Within rev-vdW-DF2, *Mo(NH)(CO)₄ → *Mo(CO)₄ + *NH on β-Mo₂N(001) (Mo/N-terminated) is found to have a d(Mo–N) at the transition state for the bond being cleaved of 2.83 angstrom, an abs(ν_imag) at the TS, rigid slab of 236 cm⁻¹, a total net Bader charge of the adsorbed species in the TS geometry of -2.76 e and a ZPE difference between transition state and initial state of -0.06 eV.